First-principles data

CoPtF6 (P-31c) was studied in r²SCAN, where its max. atomic spin moment m$_s$ equals 2.678 Bohr magnetons. Within r²SCAN, GdOCl (P4/nmm) (+3% uniaxial strain along [001], other dimensions held) is found to have a max. atomic spin moment m$_s$ of 6.754 Bohr magnetons, a strain energy E$_s$ of 2.898 meV per atom and a uniaxial tensile stress (negative in compression) of 1.932 GPa. Within OFR2, Ag$_4$Fe$_2$Sn$_2$Se$_7$S (Pm, #6) (at 2 GPa) is found to have a max. atomic spin moment m$_s$ of 3.197 Bohr magnetons. Within GGA-PBEsol, Ca$_2$MnO$_3$ (Immm, #71) (+1.2% uniaxial strain along [010]) is found to have a max. atomic spin moment m$_s$ of 4.091 Bohr magnetons, a strain energy E$_s$ of 0.982 meV per atom and a uniaxial tensile stress (negative in compression) of 2.112 GPa. Cu$_4$As$_6$N$_{12}$O (I$\bar{4}$3m, #217) (at 12 GPa) was studied in HSE, where its max. atomic spin moment m$_s$ equals 0.551 Bohr magnetons. YCoF5 (C2/c) was studied in GAM, where its max. atomic spin moment m$_s$ equals 2.723 Bohr magnetons. Within HSE, K2NiF4-type Sr$_2$VO$_4$ (-1.5% biaxial strain in the (100) plane, other dimensions held) (remark: doubtful: the cells may be in different spin or electronic states, so their differences needn't come from the stated change) is found to have a max. atomic spin moment m$_s$ of 0.942 Bohr magnetons. weberite-type Gd$_3$NbO$_7$ (C222$_1$, #20) (at 15 GPa) was studied in r²SCAN, where its max. atomic spin moment m$_s$ equals 6.742 Bohr magnetons. Within SOGGA, Y$_3$CoGaS$_7$ (P6$_3$, #173) (spins alternating (0001) planes) is found to have a max. atomic spin moment m$_s$ of 1.664 Bohr magnetons. Within HSE, CuPbMg$_2$O$_4$ (Pmm2, #25) is found to have a max. atomic spin moment m$_s$ of 0.696 Bohr magnetons. Within PBEsol+SOC, Sc$_2$MnTeO$_8$ (Cmmm, #65) (spins ferromagnetic) is found to have a max. atomic spin moment m$_s$ of 2.740 Bohr magnetons and a maximum absolute site-resolved orbital moment m$_{orb}$ of 0.027 Bohr magnetons. Within GGA-PBEsol, neptunium tribromide (P6$_3$/m, #176) (+2.4% biaxial strain in the (0001) plane, other dimensions held) is found to have a max. atomic spin moment m$_s$ of 3.790 Bohr magnetons, a strain energy E$_s$ of 6.433 meV per atom and a mean biaxial stress (tension positive) of 1.399 GPa. Within GGA-PBEsol, Ba$_2$CePuO$_6$ (Fm$\bar{3}$m, #225) is found to have a max. atomic spin moment m$_s$ of 3.355 Bohr magnetons. Within LDA, BaSrFeSbO$_6$ (F$\bar{4}$3m, #216) is found to have a max. atomic spin moment m$_s$ of 3.898 Bohr magnetons. Pb$_2$NiF$_6$ (P$\bar{3}$m1, #164) (on the lattice of Ba2NiF6) was studied in rSCAN, where its max. atomic spin moment m$_s$ equals 1.736 Bohr magnetons. Within HSEsol, β-oxygen (R$\bar{3}$m, #166) (+2% biaxial strain in the (0001) plane, other dimensions held) is found to have a max. atomic spin moment m$_s$ of 0.830 Bohr magnetons.